DFT results

| Compound | Space group | System | Theory | Remark | Substitution energy [eV] |
|---|---|---|---|---|---|
| C5 Si4 Sn1 | #160 | Bi-for-Si substitution (BiSi) (site 3 of 4), substituted fraction x = 1/16 | r2SCAN+rVV10 | doubtful: it includes the strain energy of another functional's geometry | 5.75 |
| W2SeTe3 | Pm | As substituting for Te (site 1 of 6), 1 in 12 | PET-OMat-S (machine-learned potential) | doubtful: it includes the strain energy of another functional's geometry | 0.64 |